{"compound": "trigonal CoCu2Pd2", "space_group": "P3m1, #156", "system": "at 16 GPa", "method": "r2SCAN+rVV10", "total magnetic moment per atom [Bohr magnetons per atom]": 0.48}
{"compound": "trigonal Ta2Ti3C2N3", "space_group": "P3m1, #156", "method": "PBEsol", "total magnetic moment per atom [Bohr magnetons per atom]": 0.00}
{"compound": "rhombohedral Y2CrN", "space_group": "R-3m, #166", "system": "(0001) in-plane biaxial strain of +1.5%", "method": "PBEsol+SOC", "total magnetic moment per atom [Bohr magnetons per atom]": 0.92}
{"compound": "anti-ThCr2Si2-type Gd2BiO2", "method": "PBEsol+U", "total magnetic moment per atom [Bohr magnetons per atom]": 2.80}
{"compound": "cubic VFeCoGa", "space_group": "F-43m, #216", "system": "(001) in-plane biaxial strain of -0.8%", "method": "LDA", "total magnetic moment per atom [Bohr magnetons per atom]": 0.21}
{"compound": "orthorhombic Fr2Mn2BrCl5", "space_group": "Amm2, #38", "method": "PBEsol", "remark": "not the ground state", "total magnetic moment per atom [Bohr magnetons per atom]": 1.00}
{"compound": "tetragonal CrPb2", "space_group": "I4/mmm, #139", "method": "HSE06", "remark": "not the ground state; doubtful: it relaxed to a cell whose proportions differ from the given one's by over 8%", "total magnetic moment per atom [Bohr magnetons per atom]": 1.51}
{"compound": "trigonal Hf2SnVSe8", "space_group": "P3m1, #156", "method": "HSE06", "total magnetic moment per atom [Bohr magnetons per atom]": 0.08}
{"compound": "trigonal SrRuIrO6", "space_group": "P312, #149", "method": "PBEsol+SOC", "total magnetic moment per atom [Bohr magnetons per atom]": 0.11}
{"compound": "cubic TaCo", "space_group": "Pm-3m, #221", "method": "HSE06", "remark": "not the ground state", "total magnetic moment per atom [Bohr magnetons per atom]": 0.97}
{"compound": "tetragonal SrMnGe", "space_group": "P4/nmm, #129", "method": "AM05", "total magnetic moment per atom [Bohr magnetons per atom]": 0.73}
{"compound": "tetragonal HfNi3Zn4", "space_group": "I4/mmm, #139", "system": "at the lattice parameters of HfTi3Zn4", "method": "r2SCAN", "total magnetic moment per atom [Bohr magnetons per atom]": 0.23}
{"compound": "LaCoSi2", "space_group": "Cmcm", "method": "rVV10", "total magnetic moment per atom [Bohr magnetons per atom]": 0.12}
{"compound": "tetragonal Nb5Fe", "space_group": "P4/mmm, #123", "system": "(001) in-plane biaxial strain of +1.6%", "method": "TASK", "total magnetic moment per atom [Bohr magnetons per atom]": 0.12}
{"compound": "tetragonal CaMn2Si2N", "space_group": "I4/mmm, #139", "method": "r2SCAN", "remark": "not the ground state", "total magnetic moment per atom [Bohr magnetons per atom]": 0.78}
{"compound": "FeIr3", "space_group": "P4/mmm", "method": "TM", "total magnetic moment per atom [Bohr magnetons per atom]": 0.00}
{"compound": "K2FeGeTe4", "space_group": "I-42m", "system": "-0.5% uniaxial strain along [001]", "method": "r2SCAN+rVV10", "total magnetic moment per atom [Bohr magnetons per atom]": 0.50}
{"compound": "hexagonal CrSn2", "space_group": "P6222, #180", "method": "LDA", "remark": "not the ground state", "total magnetic moment per atom [Bohr magnetons per atom]": 1.17}
{"compound": "cubic FeCo2Ga", "space_group": "Fm-3m, #225", "system": "-0.75% uniaxial strain parallel to [111]", "method": "LDA", "total magnetic moment per atom [Bohr magnetons per atom]": 1.23, "experimental value": "unstrained FeCo2Ga (Fm-3m): saturation moment per atom = 1.29 μB"}
{"compound": "CoIrAg", "space_group": "I4mm", "method": "r2SCAN", "total magnetic moment per atom [Bohr magnetons per atom]": 0.92}
{"compound": "rhombohedral InFeB2O6", "space_group": "R-3, #148", "system": "+2% uniaxial strain parallel to [11-20]", "method": "TASK", "remark": "not the ground state", "total magnetic moment per atom [Bohr magnetons per atom]": 0.50}
{"compound": "HfCo2Cu", "space_group": "P4/mmm", "system": "on the lattice of HfRh2Cu", "method": "PBEsol", "total magnetic moment per atom [Bohr magnetons per atom]": 0.20}
{"compound": "Sr2MnCdO2Se2", "space_group": "Cm", "method": "HSEsol", "total magnetic moment per atom [Bohr magnetons per atom]": 0.00}
{"compound": "1T-VTe2", "space_group": "P-3m1, #164", "system": "(0001) in-plane biaxial strain of -4.5%", "method": "r2SCAN+D3(BJ)", "total magnetic moment per atom [Bohr magnetons per atom]": 0.47}
{"compound": "Fe10SiGe", "space_group": "C2/m", "method": "N12", "total magnetic moment per atom [Bohr magnetons per atom]": 1.59}
{"compound": "tetragonal Co8Sn", "space_group": "I4/mmm, #139", "method": "LDA", "total magnetic moment per atom [Bohr magnetons per atom]": 1.25}
{"compound": "orthorhombic Ni2Ta4S7O5", "space_group": "Amm2, #38", "method": "PBEsol", "total magnetic moment per atom [Bohr magnetons per atom]": 0.05}
{"compound": "layered LiCrO2", "method": "r2SCAN", "total magnetic moment per atom [Bohr magnetons per atom]": 0.75}
{"compound": "A15 V3Au", "space_group": "Pm-3n, #223", "system": "at the lattice parameters of V3Ga", "method": "PBEsol", "total magnetic moment per atom [Bohr magnetons per atom]": 0.00}
{"compound": "paramontroseite VO2", "system": "(010) in-plane biaxial strain of +1.2%", "method": "HSE12s", "total magnetic moment per atom [Bohr magnetons per atom]": 0.33}
{"compound": "cubic TaNiCuAl", "space_group": "F-43m, #216", "system": "at the lattice parameters of TaIrCuAl", "method": "r2SCAN", "total magnetic moment per atom [Bohr magnetons per atom]": 0.00}
{"compound": "monoclinic MoTlOCl4", "space_group": "C2, #5", "system": "(100) in-plane biaxial strain of -1.5%", "method": "PBEsol+SOC", "total magnetic moment per atom [Bohr magnetons per atom]": 0.14}